hybrid DFT (HSE06) run on tetragonal STO, substitutional rhenium on the titanium site (Re_Ti), charge +2, spin 1/2, about C1 symmetry (remark: some of the distortion may be the host's own) finished: integrated spin density summed over all O sites = 0.29 electrons, integrated spin density summed over all Re sites = 0.66 electrons, integrated spin density summed over all Sr sites = 0.01 electrons, integrated spin density summed over all Ti sites = 0.05 electrons